Computed values

Aurivillius-phase Bi2O9SrTa2 in Cmc21, Cr(Ta)
functional: DFT-r2SCAN
on-site magnetic moment of Cr in the -2 charge state, integrated over the PAW sphere: 2.58 μ_B

zircon-type O4SiZr, Cr(Si)
functional: DFT-r2SCAN
on-site magnetic moment of Cr in the 0 charge state, integrated over the PAW sphere: 1.70 μ_B
on-site magnetic moment of Cr in the -1 charge state, integrated over the PAW sphere: 2.50 μ_B
on-site magnetic moment of Cr in the -2 charge state, integrated over the PAW sphere: 3.07 μ_B